Crystal; Symmetry; Case; Functional; Remark; Result
K2Ag2TiTe4; P42/mcm; -; DFT (PBEsol); doubtful; hole effective mass (harmonic mean over directions) 0.709 m0
monoclinic LaYTa2O8; P2; -; DFT (PBEsol); -; "hole effective mass (harmonic mean over directions) 1.984 m0; mixing energy relative to YTaO4 and LaTaO4 in the P2/c structure 12.76 meV per atom"
Ca2TiSnO6; P4/mmm; -; DFT (PBE); doubtful; hole effective mass (harmonic mean over directions) 1.152 m0
cubic YAl3F12; Im-3m; -; DFT (r2SCAN); doubtful; "hole effective mass (harmonic mean over directions) 4.565 m0; mixing energy relative to YF3 and AlF3 in the Pm-3m structure 68.10 meV per atom"
monoclinic Mo4S5Te2Se; Pm; -; DFT (r2SCAN); -; hole effective mass (harmonic mean over directions) 0.865 m0
orthorhombic Ca2Mg2OF6; Pmmn; -; DFT-LDA; doubtful; hole effective mass (harmonic mean over directions) 8.061 m0
tetragonal Pb2HfTiO6; I4/m; -; DFT (PBE); doubtful; hole effective mass (harmonic mean over directions) 0.719 m0
rhombohedral AlInGa2S6; R3; -; SCAN; -; hole effective mass (harmonic mean over directions) 0.622 m0
GaIn2P2As; Cm; -; PBE+D3(BJ); -; hole effective mass (harmonic mean over directions) 0.083 m0
cubic ScF3; Pm-3m; -; DFT (r2SCAN); doubtful; hole effective mass (harmonic mean over directions) 3.409 m0
orthorhombic SrCaC2O6; Pmc21; -; TPSS; -; hole effective mass (harmonic mean over directions) 3.978 m0
AuBr; P42/ncm; sheet, 3 layers; DFT-LDA; doubtful; hole effective mass (harmonic mean over directions) 0.690 m0
monoclinic TaNb3N4O4; Cm; -; DFT (PBE); doubtful; hole effective mass (harmonic mean over directions) 1.913 m0
rhombohedral InSc3O6; R3; -; DFT (PBE); -; hole effective mass (harmonic mean over directions) 2.166 m0
orthorhombic KNaY4Cu2S8; Amm2; -; DFT (PBE); -; hole effective mass (harmonic mean over directions) 0.683 m0
Ga6P3SbAs2; Pm; -; DFT-LDA; doubtful: the gap is so narrow that the bands may be inverted; hole effective mass (harmonic mean over directions) 0.097 m0
ZrSn2GeO8; I-4; -; DFT (PBEsol); doubtful; hole effective mass (harmonic mean over directions) 2.825 m0
trigonal Al2InGa9N12; P31m; -; DFT (PBEsol); -; "hole effective mass (harmonic mean over directions) 0.451 m0; mixing energy relative to InGa3N4 and AlGa3N4 in the P3m1 structure -12.24 meV per atom"
monoclinic YLuTaNbO8; P2; -; LAK; -; hole effective mass (harmonic mean over directions) 1.826 m0
tetragonal Li8PNH2; I-4; -; vdW-DF2; -; "hole effective mass (harmonic mean over directions) 1.956 m0; arithmetic mean of the Voigt and Reuss shear moduli 22.65 GPa; Hill-averaged Young's modulus 56.07 GPa; highest Γ-point phonon frequency of the simulation cell 912.4 cm⁻¹; mixing energy relative to Li4NH and Li4PH in the I41/a structure 25.81 meV per atom; ν_H 0.238"
monoclinic Ge2SSe; P21/m; ultrathin sheet, number of layers: 1; DFT (PBE); -; hole effective mass (harmonic mean over directions) 0.295 m0
monoclinic Bi2Sb2STeSe4; Pm; -; PBE+D3; -; hole effective mass (harmonic mean over directions) 0.158 m0
rhombohedral SbI3; -; -; GLLB-SC; -; hole effective mass (harmonic mean over directions) 1.456 m0
orthorhombic In3AlTe4; Cmcm; -; DFT (PBE); doubtful: the gap is so narrow that the bands may be inverted; hole effective mass (harmonic mean over directions) 0.373 m0